DFT results

| Formula | System | Functional | Remark | Result |
|---|---|---|---|---|
| cubic diamond (C) | magnesium–vacancy pair (MgC–VC), charge -2, spin 1, about D3d symmetry, nucleus: Mg with 6 C at 2.06 to 2.07 Å, part of the defect, 2.06 Å from the atom with the most spin | r²SCAN on HSE06 geometries | - | ²⁵Mg quadrupolar coupling constant C$_Q$ -10.2 MHz; atomic spin population (Voronoi partitioning) 0.054 electrons |
| zinc-blende GaAs | gallium-site magnesium next to an arsenic monovacancy (MgGa–VAs), charge +1, spin 1/2, about C3v symmetry, nucleus: Mg with 3 As at 2.55 to 2.56 Å, part of the defect, 4.09 Å from the atom with the most spin | HSE06 | this charge is never the stable one; not fully relaxed | ²⁵Mg quadrupolar coupling constant C$_Q$ 16.7 MHz; nuclear quadrupole coupling asymmetry η 0.00; atomic spin population (Voronoi partitioning) 0.143 electrons; PAW-sphere s spin population of the atom 0.002 electrons; local p-channel spin population (PAW-sphere projection) 0.008 electrons |